DFT results

According to GGA-PBEsol, Na₈Se₃O (No. 221) has a volume of 23 Å^3/atom.

At the r²SCAN level, Ta₂LuLaO₈ (No. 5) shows a harmonic average of the effective mass of holes over crystal directions of 1.919 m_0, a largest normal-mode wavenumber at the simulation cell's Brillouin-zone center of 815.2 cm-1 and a ΔE_mix vs. C2/c LuTaO₄ and C2/c LaTaO₄ of 23.39 meV/atom.

According to GGA-PBEsol, VLa₂CdO₆ (No. 148) has a net spin moment of 0.1 Bohr magnetons per atom.

At the r²SCAN level, In₃Nb₂HfTi₆ (No. 65) shows a mean interatomic distance between hafnium and its 8 nearest neighbouring atoms of 2.876 Å.